| Compound | Space group | System | Functional | Remark | Result |
|---|---|---|---|---|---|
| O interstitial near the Ge(001) interface with GeO₂ | - | d = 1.2 Å into Ge from interface 1, 2-fold Ge coordination for q = 0, 2-fold for q = -2 | TASK | one site in one model; a metastable level in HSE06; its rebonding leaves an atom further out short of a bond; not converged with the cell's size; its depth differs with its charge; the same calculation in HSE06 missed its lab check | transition level above valence band of Ge (-1/-2) 0.48 eV |
| bare Ru(0001) substrate | - | ordered monolayer of the carboxylic acid C19H38O2 (R-COOH → RCOO* + ½ H2, R = octadecyl), molecular coverage 5.29 nm⁻², 1 per periodic cell | rev-vdW-DF2 | this kind of calculation missed its lab check | monolayer thickness (from the uncoated surface's top atom to the molecules', not counting H) 25.1 Å |
| monoclinic hafnium oxide | - | complex of a substitutional tin impurity at the hafnium site and a substitutional yttrium impurity at the hafnium site, charge +1, spin 1, about C1 symmetry, nucleus: Sn with 6 O at 2.00 to 2.13 Å, part of the defect, 4.52 Å from the atom with the most spin | DD-PBE0 on HSE06 geometries | - | net spin on the atom (in its Voronoi cell) -0.006 electrons |
| monoclinic IGZO | P2/m | substitutional manganese impurity at the gallium site, Ga and Zn ordered in rows, charge -1, spin 5/2, about Cs symmetry, nucleus: O with 1 Mn at 2.08 Å and 3 In at 2.15 to 2.18 Å, 2.08 Å from the atom with the most spin | hybrid DFT (HSE06) | - | isotropic ¹⁷O hyperfine coupling a -7.97 MHz; axial ¹⁷O hyperfine coupling b (A∥ = a + 2b) -0.79 MHz; quadrupole coupling eQVzz/h of ¹⁷O 1.23 MHz; field-gradient asymmetry η 0.25; net spin on the atom (in its Voronoi cell) 0.059 electrons; net s spin on the atom (in its PAW sphere) 0.004 electrons |
| wurtzite AlN with Li on 8.33% of the cation sites and Ta on 8.33% of the cation sites | - | stress-free, one quasi-random Al40Li4Ta4N48 cell, lowest unconstrained path found for polarization reversal in 48 formula units | r²SCAN+rVV10 | - | volume per cation site (at the transition state) 21.78 Å³; c/a ratio (at the transition state) 1.583; theoretical band gap (at the transition state) 1.33 eV |
| wurtzite Al0.67Sc0.33N with Hf on 8.33% of the cation sites and C on 8.33% of the anion sites | - | stress-free, one quasi-random Al28Sc16Hf4C4N44 cell | hybrid DFT (HSE06) | this method missed its lab check | theoretical band gap (counting any defect levels) 3.24 eV |
| amorphous indium-gallium oxide (2:1 In:Ga) | - | In atom (with a share of the trapped electrons; neighbours O at 2.12, 2.21 and 2.28 Å; nearest metal In at 3.28 Å; 3.05 Å from the defect) at an O vacancy holding one H (charge -1; as H on metal; the missing O was bonded to 2 In and 1 Ga; nearest metals Ga at 1.9 Å, In at 2.2 Å, In at 2.3 Å, In at 3.0 Å and In at 3.6 Å) | HSE06 ΔSCF on r²SCAN geometries | not checked against measurements; a learned potential made the glass; it may ionize in a larger cell; metals trap two of the electrons, and in HSE06 such forms are almost never as stable as charge +1; includes a lasting rearrangement of the glass; without the cell's charged background, about 0.2 eV higher per unit of positive charge | core-level In 3d binding-energy shift (relative to its element's mean in the defect-free film) -0.64 eV |
| Rh | Fm-3m | Sb on Rh's site at the 1/2⟨110⟩ edge dislocation, Burgers vector 1/2⟨110⟩, line along ⟨112⟩, glide plane (111), one defect per 9.3 Å of line | RPBE on PBEsol geometries | the same calculation in r2SCAN missed its lab check in other metals | binding energy to the dislocation (positive if they attract) 0.59 eV |
| amorphous gallium-zinc oxide (1:5 Ga:Zn) | - | Ga atom (bonded to 4 O; 3.60 Å from the defect) at an O vacancy (charge 0; the missing O was bonded to 2 Ga and 1 Zn; nearest metals Ga at 1.5 Å, Ga at 1.5 Å, Zn at 2.1 Å, Zn at 3.0 Å and Zn at 3.4 Å) | LAK on r²SCAN geometries | such values missed their lab check; a learned potential made the glass | quadrupole coupling C_Q of ⁷¹Ga 14.3 MHz |
| IrO2 | P42/mnm | interstitial Os | PBEsol on r²SCAN geometries | not checked against measurements; it pushes an atom of Ir off its site | solution energy (against bulk Os) 5.83 eV |
| inward migration of atomic fluorine at the (100) surface of tungsten | - | 1.2 F nm⁻², initial state: lowest-energy site ≤ 2.15 Å deep, final state: lowest-energy site 2.15–4.3 Å deep | BEEF-vdW on rescaled rev-vdW-DF2 geometries | not checked against measurements | overall barrier (without zero-point energy) 0.79 eV |
| hydroxylated β-Ga2O3(010), with 5.8 terminal OH and 5.8 bridging OH per nm² | - | F atom (in F5W; bonded to W) of the adsorbed product of the step O-H* + WF6 → O-WF5* + HF, coverage 0.73 per nm² | PBEsol ΔSCF on r²SCAN+rVV10 geometries | not checked against measurements; the product may have lower forms; less sure, as electrons probably drifted into a level that the hole pulls down | core-level F 1s binding-energy shift (relative to F bonded to W in gaseous WF6) -3.33 eV |
| amorphous InGaZnO_x (In/Ga/Zn molar ratio 1/4/1) | - | O atom (bonded to 1 In and 2 Ga; 3.80 Å from the defect) at an O vacancy (charge 0; the missing O was bonded to 1 In and 2 Ga; nearest metals Ga at 1.3 Å, In at 1.9 Å, Ga at 2.0 Å, Zn at 3.3 Å and Ga at 3.4 Å) | HSE06 on r²SCAN geometries | such values missed their lab check; a learned potential made the glass | quadrupole coupling C_Q of ¹⁷O 6.40 MHz |
| aqueous-phase scission of the yttrium–oxygen bond in YF₂(H₂O)-OY(OH)₂(H₂O) (a molecular model for Y₂O₃) by H₃PO₄ | - | explicit solvation by 3 further H2O, 1 mol dm⁻³ etchant, mechanism in which the metal first coordinates the new ligand | LC-ωPBE-D3(BJ)/SMD//B3LYP-D4 | this method missed its lab check; in ωB97M-V/SMD it lies below a neighboring minimum, so is no barrier from that side; includes the metal's uptake of water; the metal may hold too few waters; forms with a further bridge, which can be much lower, were left out | Gibbs energy of the third transition state relative to the separated reactants (Y-O breaks, 25 °C) -139.1 kJ/mol |
| reaction AlH2(Cp)* → AlH(Cp)* + H* on Al-terminated Ni2Al3(10-11) | - | - | optB88-vdW//rev-vdW-DF2 | the same calculation in rev-vdW-DF2 missed its lab check; an adsorbate's ring lies on the surface, and has nearly left its metal | activation barrier from the adsorbed reactant 0.53 eV |
| MgZn3Se4 | P-43m | Sb on Zn's site, an ordered alloy | DD-RSH-CAM | - | transition level above valence band (+3/+2) 0.41 eV; transition level below conduction band (+3/+2) 2.96 eV; transition level above valence band (+2/+1) 0.84 eV; transition level below conduction band (+2/+1) 2.53 eV; transition level above valence band (+1/0) 2.31 eV; transition level below conduction band (+1/0) 1.06 eV |
| bare Ir(111) | - | Ti atom (in C6H18N3Ti; bonded to 3 N, and to 3 Ir of the surface) of the adsorbed product of the step Ti(NMe2)4 → Ti(NMe2)3* + NMe2*, coverage 0.98 per nm² | PBEsol ΔSCF on r²SCAN+rVV10 geometries | not checked against measurements; the product may have lower forms; less sure for a transition metal in a compound | core-level Ti 2p3/2 binding-energy shift (relative to Ti bonded to 4 N in gaseous Ti(NMe2)4, after adding the adsorbate-free surface's work function) 0.04 eV |
| zinc-blende ZnS(110) with mixed molecular and dissociated H₂S, one per top Zn, one third as SH and H | - | surface Zn atom (bonded to 3 S, and to S of the adsorbate; 2.1 Å below the adsorbate-free surface's top heavy atom) beside reacted EtSH (bonded to the surface, from which H2S came loose), surface concentration Γ = 0.82 nm⁻² | r²SCAN on r²SCAN+rVV10 geometries | the surface is metastable, as it has a lower form; other products may be lower | Bader charge of Zn (ground state) 0.93 e; Bader charge of Zn (with the core hole, counting its charge) 1.41 e |
| decomposition of surface-bound MoO₂I₂ to surface-bound MoO₂I and I on Mo(321) with 7.2 coadsorbed CO per nm² | - | slab cell with a surface area of 1.11 nm² | rev-vdW-DF2 | the saddle has no imaginary mode on a rigid slab; the surface itself rearranges; the layer rearranges into a higher form than its reference, and a lower one may exist | Mo-I distance in the transition state (breaking bond) 3.48 Å; net Bader charge on the adsorbate in the transition state -1.83 e; zero-point correction to the forward barrier -0.01 eV |
| zincblende cadmium telluride | F4̄3m | complex of a substitutional indium impurity at the cadmium site and a substitutional phosphorus impurity at the tellurium site, charge 0, C3v symmetry, local vibrational mode: the highest of 2, mainly a stretch of In-P | DFT (r2SCAN) | - | harmonic wavenumber 311 cm-1; harmonic wavenumber (64-site cell, one k-point) 314 cm-1 |
| SiH₂Cl on Si-terminated MnP-type RhSi(011) (cell axes b < a < c) pre-covered with 10.1 F/nm² | - | slab cell with a surface area of 1.58 nm² | rev-vdW-DF2 | the surface itself rearranges; an adsorbed state may be short-lived; the layer has a lower arrangement that the search missed; may include a further rebuilding of the surface | shortest bond from adsorbate Si to surface Rh 2.31 Å; shortest bond from adsorbate H to surface Rh 1.65 Å; longest Si-H bond length within the adsorbate 1.77 Å; Si-Cl bond length within the adsorbate 2.04 Å |
| gas-phase reaction Mo((CH3)3CN)2(N(CH3)2)2 + SiH3OH → Mo((CH3)3CNH)((CH3)3CN)(N(CH3)2)2(OSiH3) | - | second reactant: a molecular model of a lone silanol, in its smallest model; surface modeled: silica | PW6B95-D3(BJ)//ωB97X-D3(BJ) | not checked against measurements | reaction enthalpy at 298 K -53.4 kJ/mol |
| the product complex of the gas-phase protolysis Sc(N(CH3)2)3 + HI → Sc(N(CH3)2)2I + HN(CH3)2 | - | singlet | ωB97X-D3(BJ) | - | Sc-N distance (bond that the reaction breaks) 2.28 Å; Sc-N Mayer bond order (bond that the reaction breaks) 0.38; H-I distance (bond that the reaction breaks) 3.59 Å; H-I Mayer bond order (bond that the reaction breaks) 0.00; Sc-I distance (bond that the reaction forms) 2.74 Å; Sc-I Mayer bond order (bond that the reaction forms) 0.89 |
| gaseous CFBrI2 | - | name: bromofluorodiiodomethane | binary-encounter-Bethe (BEB) theory on G0W0 levels//ωB97X-D3(BJ) | this method missed its lab check | peak total electron-impact ionization cross section 17.3 Å² |
| Ru/o-ZrO₂/Ru stack in short circuit ((111)-oriented Pca2_1 film, (0001)-oriented metal) | - | 6 cation planes thick, hcp Ru strained to fit the film, abrupt single-domain model, polarization counted from cubic fluorite, with 1 O removed for each outermost cation at its top interface, at the top electrode | PBEsol on r²SCAN+rVV10 geometries | the same calculation in r2SCAN+rVV10 missed its lab check; includes any change in the interface's bonding | change in the electron barrier on polarization switching (pointing away from the electrode minus toward it) 0.18 eV |
| amorphous SiO₂ surface with 1.4 free OH/nm² | - | etch step (*O)2SiF2 + HF(g) → (*O)SiF3 + *OH (HF breaking the Si-O back bond, with a neighbouring group of the surface as the proton's relay; once the site has reacted with 1 HF), attack on the 1.61 Å bond of the Si with pre-reaction bonds to F (1.58, 1.58 Å) and O (1.59, 1.61 Å), in a cell of 1.45 nm² | HSE06-D3(BJ)//r²SCAN+rVV10 | not checked against measurements; one patch of a glass that a learned potential made; one site of one small amorphous model; other bonds change too; the surface is metastable, as it has a lower form | reaction energy (from the separated reactants to the product) -0.83 eV |
| solution-phase equilibrium [Cd(H₃SiO₄)(H₂O)₅]⁺ ⇄ [Cd(H₃SiO₄)(OH)(H₂O)₄] + H⁺ (solvent: water) | - | ligand, in any protonation state: silicate | r²SCAN-D4/SMD//B3LYP-D4 with 12 explicit outer waters | the same calculation in ωB97M-V/SMD missed its lab check; the method's mean absolute error on like measurements is 2.6 log units | pKa at 25 °C 6.9 |
| 4H-silicon carbide | P6₃mc | complex of a substitutional sulfur impurity at the carbon site and a substitutional vanadium impurity at the silicon site, 4H polytype, charge +1, C3v symmetry, atom: the defect's S, with 3 Si and 1 V as neighbours | HSE06 at r²SCAN's lattice | - | single-atom (Einstein) wavenumber (stiffest axis, with all other atoms held) 408 cm-1 |
| β-Si₃N₄(0001) surface with 6.0 NH₂/nm² and 6.0 NH/nm² | - | reaction Si-N-H* + Si2Cl6 → Si-N-Si(SiCl3)Cl2* + HCl (next cycle's ligand exchange; following N-H* + SiCl4 → N-SiCl3* + HCl and then N-SiCl3* + NH3 → N-SiCl2(NH2)* + HCl and then N-SiCl2(NH2)* + NH3 → N-SiCl(NH2)2* + HCl and then N-SiCl(NH2)2* + NH3 → N-Si(NH2)3* + HCl; the grafted Si is bonded to one NH of the surface; SiCl3 = trichlorosilyl), A_cell = 1.50 nm² | HSE06-D3(BJ)//r²SCAN+rVV10 | not checked against measurements | adsorption energy before reaction (negative if bound) -1.15 eV; reaction energy (from the separated reactants to the separated products) -0.47 eV; reaction energy (from the separated reactants to the separated products, at the best site found) -0.55 eV; reaction energy (from the separated reactants to the adsorbed products, before desorption) -0.88 eV; desorption energy of the gaseous product 0.41 eV |
| α-Al₂O₃(0001) (hydroxylated, bridging OH: 15.3 nm⁻²) | - | band of the symmetric C-H stretch of CH3 bonded to Al (5 modes per cell) at the reacting site after the step O-SiMe3* + Al2Me6 → O-Al2Me5* + SiMe4 (earlier: SiMe3(NMe2) binds at O-H and loses NMe2 as HNMe2), 1.4 nm² per periodic cell | r²SCAN+rVV10 | such values missed their lab check in r2SCAN+rVV10; the product may have lower forms | harmonic wavenumber (intensity-weighted mean) 2971 cm-1; anharmonic wavenumber (Morse estimate) 2842 cm-1; harmonic wavenumber with D in place of H 2134 cm-1 |
| cubic Y2O3 | Ia-3 | Al on Y's site next to interstitial O, charge +2, on the Y site with 6 O at 2.25 to 2.33 Å, atom: Y with 6 O at 2.19 to 2.69 Å, 3.6 Å from the defect | PBEsol ΔSCF on r²SCAN geometries | such values missed their lab check, which had only other elements | core-level Y 3d binding-energy shift (relative to the same site in the perfect crystal) 0.85 eV; core-level Y 3d binding-energy shift (relative to the mean over Y's sites in the perfect crystal) 0.82 eV |
| Au adatom on single-layer 1T-ZrS₂ | - | - | DFT-PBEsol | the same calculation in r2SCAN+rVV10 missed its lab check on metal adatoms | adsorption energy from the free atom (negative if bound) -2.206 eV |